{"compound": "TiGe", "space_group": "P4/mmm", "method": "HSE12+SOC", "calculated band gap [eV]": 0.00}
{"compound": "CSi4", "space_group": "R-3m", "method": "GGA-PBEsol", "density of states within about 0.2 eV of the Fermi level [states/eV per atom]": 0.180}